formula, space group, system, functional, remark, electron affinity [eV], experimental value
Mo₃SeS₅, Cm, "two-dimensional structure, layer count 1", HSE06@PBE, doubtful, 3.5, -
cubic GaN, -, "(110) surface, thickness t = 8.0 Å", GGA-PBEsol, -, 4.3, GaN (P63mc): electron affinity = 4.1 eV (n-type)
In₂GaAlO₆, R-3, "(11-20) surface, thickness t = 10.5 Å", GGA-PBE, -, 5.2, -
Hg2SiO4, Fddd, "sheet, 2 layers", HSE06@PBE, -, 3.7, -
Ga₂SeS, -, two-dimensional structure, HSE, doubtful, 3.3, -
Al₃In₃Se₄S₂, -, two-dimensional structure, GGA-PBE, doubtful, 4.0, -
Ga₂AsSb, P3m1, "(11-20) surface, thickness t = 8.4 Å", GGA-PBE, -, 3.8, -
nantokite (CuCl), -, "(110) surface, thickness t = 11.2 Å", GGA-PBEsol, -, 3.9, -